{"formula": "K3Au3Sb2", "sg": "No. 166", "xc": "DFT-HSE06", "formation energy [eV per atom]": -0.5}
{"formula": "Li3BO3", "sg": "R3", "xc": "DFT-r2SCAN", "formation energy [eV per atom]": -2.4}
{"formula": "CsMnPd3As2", "sg": "No. 62", "xc": "r²SCAN+rVV10", "formation energy [eV per atom]": -0.5}
{"formula": "Cu3BrCl2", "sg": "No. 131", "xc": "r²SCAN+rVV10", "formation energy [eV per atom]": -0.4}
{"formula": "AgCu2VSe4", "sg": "No. 111", "xc": "r²SCAN+rVV10", "formation energy [eV per atom]": -0.5}
{"formula": "Gd2S3-type scandium oxide", "observed": "Sc2O3 (Ia-3): formation enthalpy -1908.7 kJ/mol, or -3.9565 eV/atom (298 K)", "xc": "DFT-r2SCAN", "formation energy [eV per atom]": -3.7}
{"formula": "SrLaRu4As4", "sg": "No. 12", "xc": "DFT-r2SCAN", "formation energy [eV per atom]": -0.8}
{"formula": "NaTl2CrCl6", "sg": "No. 164", "xc": "r²SCAN+U", "formation energy [eV per atom]": -1.5}
{"formula": "SbI3Cl6", "sg": "No. 59", "xc": "HSEsol", "formation energy [eV per atom]": -0.5}
{"formula": "V3Cr2OsSi2", "sg": "No. 5", "xc": "DFT-r2SCAN", "formation energy [eV per atom]": -0.5}
{"formula": "BaSi2O2N2", "sg": "No. 60", "xc": "r²SCAN+rVV10", "formation energy [eV per atom]": -2.4}
{"formula": "silver hexafluoroantimonate", "sg": "No. 148", "xc": "r²SCAN+rVV10", "formation energy [eV per atom]": -2.2}